Simulation summary

hybrid DFT (HSE06) gives a regular Si-Si bond with added H and OH near the interface of SiO2 on Si0.5Ge0.5(001) strained to Si (in the Si0.5Ge0.5, 1.6 Å away from interface 1) (remark: one site in one model; one charge is only metastable; a lower structure may be missing; its rebonding leaves an atom further out short of a bond; its depth differs with its charge; this method missed its lab check) a transition level above valence band of Si0.5Ge0.5 (+2/+1) of -0.43 eV and a transition level above valence band of Si0.5Ge0.5 (+1/0) of -0.64 eV.